Computed values

1. copper dialuminide (No. 140), Pd substitutional on Al (PdAl): RPBE (remark: not checked against measurements) E_f − E_f,min for Pd sites, Cu-rich limit bounded by zero native defect formation energy 0.07 eV, E_f − E_f,min for Pd sites, Al-rich limit bounded by zero native defect formation energy 1.21 eV, relative formation energy of Pd (most stable site = 0) at chemical potentials midway between the two limits 0.64 eV
2. molybdenum disilicide (No. 139), Pd substitutional on Si (PdSi): DFT (r2SCAN) (remark: not checked against measurements) E_f − E_f,min for Pd sites, Mo-rich limit bounded by zero native defect formation energy 0.00 eV, E_f − E_f,min for Pd sites, Si-rich limit bounded by zero native defect formation energy 5.18 eV, relative formation energy of Pd (most stable site = 0) at chemical potentials midway between the two limits 0.75 eV